Simulation summary

HSE06 hybrid DFT gives W6IrRh (space group Pm-3) a density of states within about 0.2 eV of the Fermi energy of 0.773 states/eV per atom.
DFT-LDA gives LiSc4Ir2 (space group R-3m) a density of states within about 0.2 eV of the Fermi energy of 0.854 states/eV per atom.
r2SCAN meta-GGA predicts that Sc4AlC2Pb (space group P-6m2) has a density of states within about 0.2 eV of the Fermi energy of 0.294 states/eV per atom, a polycrystalline shear modulus in the Voigt-Reuss-Hill approximation of 66.50 GPa, an aggregate Young's modulus Y (VRH) of 161.4 GPa, a C11 of 198.2 GPa, a C12 of 57.19 GPa and a C13 of 34.77 GPa.
DFT-LDA predicts that InBi (space group Fm-3m) has a density of states within about 0.2 eV of the Fermi energy of 0.617 states/eV per atom and a mean magnitude of the group velocity on the Fermi surface of 11.28 10⁵ m/s.
r2SCAN-L gives Lu4Pd5In (space group P4/mmm) a density of states within about 0.2 eV of the Fermi energy of 0.567 states/eV per atom.
DFT (PBEsol) gives Ta6AlGaP (space group P-6) a density of states within about 0.2 eV of the Fermi energy of 0.547 states/eV per atom.
r2SCAN meta-GGA gives Ti3Sn (space group Pm-3m) ((001) in-plane biaxial strain of +1.6%, no out-of-plane cell relaxation) (remark: doubtful: the average over energy may be far from the value at the Fermi level itself, and can even change the other way) a density of states within about 0.2 eV of the Fermi energy of 1.245 states/eV per atom.
mBEEF predicts that AuSi4Sb2 (space group C2/m) ((001) in-plane biaxial strain of +2%, no out-of-plane cell relaxation) has a density of states within about 0.2 eV of the Fermi energy of 0.338 states/eV per atom.
MGGAC gives ordered ScSi1.5Ge0.5 (space group Pm) a density of states within about 0.2 eV of the Fermi energy of 0.350 states/eV per atom.
PBEsol+SOC gives CrNbZn4 (space group F-43m) a density of states within about 0.2 eV of the Fermi energy of 0.371 states/eV per atom, a largest atomic spin magnetic moment of 2.335 μB and a max. abs. orbital moment on a single atom of 0.029 μB.
r2SCAN meta-GGA gives Lu2Fe2O3Se2 (space group I4/mmm) a density of states within about 0.2 eV of the Fermi energy of 0.234 states/eV per atom, a spin polarization P close to the Fermi level of -99.08 % and a largest atomic spin magnetic moment of 3.503 μB.
rVV10 gives PtSn4 (space group Ccce) (uniaxial [100] strain of +0.5%) a density of states within about 0.2 eV of the Fermi energy of 0.324 states/eV per atom.
DFT (PBEsol) gives VCoGe (space group P4/nmm) a density of states within about 0.2 eV of the Fermi energy of 0.405 states/eV per atom, a polycrystalline shear modulus in the Voigt-Reuss-Hill approximation of 59.56 GPa, an aggregate Young's modulus Y (VRH) of 159.9 GPa, a C11 of 270.2 GPa, a C12 of 135.2 GPa and a C13 of 103.3 GPa.
revTPSS predicts that SnNi3Au3In3 (space group P3m1) has a density of states within about 0.2 eV of the Fermi energy of 0.479 states/eV per atom.
optPBE-vdW gives TiAu6Ag (space group C2/m) a density of states within about 0.2 eV of the Fermi energy of 0.534 states/eV per atom.
rVV10 gives TiSnS2Se2 (space group C2/m) a density of states within about 0.2 eV of the Fermi energy of 0.266 states/eV per atom, a polycrystalline shear modulus in the Voigt-Reuss-Hill approximation of 17.71 GPa, an aggregate Young's modulus Y (VRH) of 45.85 GPa and a Poisson's ratio νH in the Hill approximation of 0.295.
AM05 predicts that V5RuGe2 (space group P-4m2) (-1.6% uniaxial strain along [100]) has a density of states within about 0.2 eV of the Fermi energy of 0.561 states/eV per atom.
PBEsol+SOC gives Mn6NiBi2 (space group P-62m) (remark: not the ground state) a density of states within about 0.2 eV of the Fermi energy of 0.956 states/eV per atom, a largest atomic spin magnetic moment of 3.351 μB and a max. abs. orbital moment on a single atom of 0.046 μB.
WC predicts that RuNi3 (space group Pm-3m) (lattice parameters set to RuPd3 values) has a density of states within about 0.2 eV of the Fermi energy of 1.419 states/eV per atom, a mean magnitude of the group velocity on the Fermi surface of 2.172 10⁵ m/s, a spin polarization P close to the Fermi level of -52.62 %, a polycrystalline shear modulus in the Voigt-Reuss-Hill approximation of 40.43 GPa, an aggregate Young's modulus Y (VRH) of 98.43 GPa and a C11 of 95.10 GPa.
r2SCAN meta-GGA predicts that B2 LuZn (space group Pm-3m) (-0.8% biaxial strain in the (001) plane) has a density of states within about 0.2 eV of the Fermi energy of 0.644 states/eV per atom, a mean magnitude of the group velocity on the Fermi surface of 5.176 10⁵ m/s, an energy relative to the unstrained structure of 0.744 meV/atom and a half-trace of the in-plane stress tensor (compression negative) of -0.711 GPa.
DFT (PBEsol) gives Ba2PtCu (space group R3m) (-0.75% biaxial strain parallel to (0001)) a density of states within about 0.2 eV of the Fermi energy of 0.935 states/eV per atom, a mean magnitude of the group velocity on the Fermi surface of 2.956 10⁵ m/s, an energy relative to the unstrained structure of 1.128 meV/atom and a half-trace of the in-plane stress tensor (compression negative) of -0.581 GPa.
r2SCAN meta-GGA predicts that Ta6NiPt (space group Pm-3) has a density of states within about 0.2 eV of the Fermi energy of 0.955 states/eV per atom.
DFT (PBEsol) predicts that Mo2GaC MAX phase (space group P63/mmc) (-2.4% uniaxial strain along [0001], other dimensions held) has a density of states within about 0.2 eV of the Fermi energy of 0.541 states/eV per atom, an energy relative to the unstrained structure of 7.744 meV/atom and a uniaxial stress (tension positive) of -8.087 GPa.
HSE12 predicts that MnNiSb2 (space group P-3m1) (remark: not the ground state) has a density of states within about 0.2 eV of the Fermi energy of 0.211 states/eV per atom, a spin polarization P close to the Fermi level of 71.61 % and a largest atomic spin magnetic moment of 4.499 μB.
r2SCAN+rVV10 predicts that Sr2RhAl (space group R3m) has a density of states within about 0.2 eV of the Fermi energy of 0.679 states/eV per atom and a mean magnitude of the group velocity on the Fermi surface of 4.543 10⁵ m/s.
In experiments on RhMn (tetragonal CuAu (L1_0) type, P4/mmm), the ordered moment is 2.3 μB (for Mn, 77 K, neutron diffraction). rSCAN predicts that RhMn (space group Pm-3m) has a density of states within about 0.2 eV of the Fermi energy of 0.845 states/eV per atom, a mean magnitude of the group velocity on the Fermi surface of 3.994 10⁵ m/s, a spin polarization P close to the Fermi level of 67.43 % and a largest atomic spin magnetic moment of 3.718 μB.
r2SCAN meta-GGA predicts that Ru2Al3 (space group I4/mmm) (+0.75% uniaxial strain along [100]) (remark: doubtful: the average over energy may be far from the value at the Fermi level itself, and can even change the other way) has a density of states within about 0.2 eV of the Fermi energy of 0.229 states/eV per atom.
vdW-DF2 gives Nb7Ru (space group Im-3m) (+3% uniaxial strain along [001]) a density of states within about 0.2 eV of the Fermi energy of 1.035 states/eV per atom.
r2SCAN meta-GGA predicts that Fe5IrSi2 (space group P-4m2) has a density of states within about 0.2 eV of the Fermi energy of 0.594 states/eV per atom, a spin polarization P close to the Fermi level of -25.56 % and a largest atomic spin magnetic moment of 2.798 μB.
vdW-DF2 gives ZrNb2Si2C5 (space group P3m1) a density of states within about 0.2 eV of the Fermi energy of 0.389 states/eV per atom.
HSEsol predicts that Mo2Co (space group I4/mcm) (uniaxial [110] strain of -2.25%) has a density of states within about 0.2 eV of the Fermi energy of 0.733 states/eV per atom.
r2SCAN meta-GGA gives BaPbTa2O6 (space group P4/mmm) a density of states within about 0.2 eV of the Fermi energy of 0.339 states/eV per atom.